- isolated slab of 10 cation layers cleaved from bulk rutile TiO2 (P42/mnm) along the (100) plane, before adsorption: r²SCAN on r²SCAN+rVV10 geometries (remark: not checked against measurements; these methods wrongly put other TiO2 phases below rutile) energy relative to the bulk rutile (P42/mnm) phase 156.1 meV per cation